Calculated properties

Task: estimate the PBEsol result for La2LuScO6 in R3, no. 146.
Answer: hole eff. mass (directional harmonic avg.) 1.103 mₑ